Simulation summary

[HSE06-D3(BJ)//r2SCAN+rVV10] NH2/OH/NH-terminated a-Si2N2O (1.7, 3.4 and 3.4 groups/nm², respectively), etch step (*NH)2(*O)Si(OH) + HCl(g) → (*NH)(*O)SiCl(OH) + *NH2 (HCl breaking the Si-N back bond), at the Si that starts bonded to O at 1.62, O at 1.66, N at 1.70 and N at 1.73 Å, whose 1.73 Å bond breaks, 1.18 nm² cell (remark: r2SCAN+rVV10 missed its lab check on barriers; a higher saddle may lie on the way; its edge-sharing tetrahedra may be unusually reactive; one patch of a glass that a learned potential made; one site of one small amorphous model; the saddle covers only a later part of the step; the surface is metastable, as it has a lower form): transition-state energy minus the sum of the isolated reactant energies = 0.05 eV
[r2SCAN+rVV10//rev-vdW-DF2] dissociation of adsorbed SiFCH3 into SiCH3* and F* on Si-terminated NiSi2(111) (remark: the same calculation in rev-vdW-DF2 missed its lab check): barrier height from the adsorbed reactant to the transition state = 0.49 eV
[LAK on r2SCAN geometries] amorphous In-Zn mixed oxide with a molar In-to-Zn ratio of 2:1, In atom (bonded to 5 O; to 6 O without the defect; 2.17 Å from the defect) at an O vacancy (charge +2; the missing O was bonded to 3 In; nearest metals In at 2.2 Å, In at 2.2 Å, In at 2.8 Å, In at 3.3 Å and In at 3.6 Å) (remark: such values missed their lab check, which had only other elements; a learned potential made the glass; includes a lasting rearrangement of the glass): quadrupole coupling constant C_Q of ¹¹⁵In = 176 MHz
[rev-vdW-DF2] cyclo[C(CH2CH3)CH2CH2CH2CH2CH]_ads → cyclo[C(CH2CH3)CH2CH2CH2CHCH]_ads + H_ads at the molybdenum (110) surface (remark: this method missed its lab check): barrier height from the adsorbed reactant to the transition state = 0.18 eV, transition-state energy referenced to the vapour-phase reactant = -1.42 eV
[HSE06 on r2SCAN+rVV10 geometries] a free-standing (010) film of 6 cation layers cut from monoclinic (P21/c) ZrO2, with 1 × (O replaced by NH) on each face per 27 Å² cell (remark: this method missed its lab check; sensitive to the arrangement of H; the k-mesh can miss a band edge): E_vac − E_VBM(bulk) averaged over both surfaces = 7.72 eV
[DD-r2SCAN] beta-Ga2O3 (C2/m), C on O's site next to Ti on Ga's site, in its lowest form at each charge (remark: the pair may not be bound; not checked against measurements): P_min (q = +3, EF at VBM), lowest principal value of the elastic dipole tensor Pij (P > 0 for expansion) = 1.3 eV, median eigenvalue of Pij for q = +3 and EF = Ev (positive = lattice expansion) = 11.7 eV, largest principal elastic dipole component, q = +3, Fermi level referenced to and set at the VBM (positive sign for lattice dilation) = 21.4 eV
[CCSD(T) with measured sublimation enthalpies] reaction Rh(C2H4)2Cp(g) + 10 O2(g) → Rh(s) + 9 CO2(g) + 9/2 H2(g) + 2 H2O(g): heat of reaction at 298 K (ΔH) = -44.22 eV
[r²SCAN] A-La2O3, interstitial Sb diffusion, path: the lowest for long-range travel within one plane, charge -1 (remark: not checked against measurements): migration energy Em at ΔV/V0 = -1.5% (hydrostatic) = 0.192 eV, migration energy at -2% biaxial strain in the (001) plane = 0.053 eV, migration energy at +2% biaxial strain in the (001) plane = 0.133 eV, migration energy at -1% strain under uniaxial stress along [100], most favorable orientation = 0.281 eV, migration energy at +1% strain under uniaxial stress along [100], most favorable orientation = 0.188 eV
[ωB97M-V//PBE0-D3(BJ)] gaseous Ir(EtCp)(CO)2: ground-state spin multiplicity (2S+1) = 1
[ωB97X-D3(BJ)] Ru(C6H6) + HI → RuH(C6H6)I (gas phase, oxidative addition): Hirshfeld charge of the ruthenium atom in the product = 0.27 e
[LAK on r2SCAN geometries] P63mc phase of ZnO incorporating 1.2×10²¹ Lu atoms per cm³ in place of 2.78% of its Zn atoms, periodic array of neutral dopants, at the undoped r2SCAN lattice, no spin-orbit coupling (remark: not checked against measurements): number of free electrons per dopant atom = 1
[PBEsol on r2SCAN+rVV10 geometries] rutile TiO2 with 2 Al_Ti and 1 V_O per 8-f.u. cell, lowest arrangement found, (101) film at +2% biaxial strain, space group P1, the ideal rutile cell's axes (remark: not checked against measurements): average BEC of O along a = -2.45 e, mean Born effective charge Z*bb of O = -2.47 e, Born effective charge along c averaged over all O ions = -3.01 e
[ωB97M-V without VV10//ωB97X-D3(BJ)] gaseous ZrCl3(NH2), name: amidotrichlorozirconium: magnitude of the dipole moment = 2.77 D
[ωB97M-V//PBE0-D3(BJ)] gas-phase reaction YCl2(OtBu) → YCl2 + OtBu (remark: not checked against measurements): BDE_298 = 501.9 kJ/mol, ΔGr at 298 K and 1 bar = 455 kJ/mol, ΔGr at 500 K and 1 bar = 419 kJ/mol, ΔGr at 700 K and 1 bar = 384 kJ/mol
[r2SCAN-D4//ωB97X-D3(BJ)] dissociative electron capture by Fe(PF3) in the gas phase to form Fe⁻ and PF3 (remark: not checked against measurements; a ground state's spin is unsure): thermochemical onset at 0 K = 0.33 eV
[RPBE//rev-vdW-DF2] reaction cyclo[C(C(C)(CH2))CCC(CH2)CHCH]* → cyclo[C(CH2)CCCCHCH]* + CH2CC* on Ru(10-15): barrier height from the adsorbed reactant to the transition state = 1.36 eV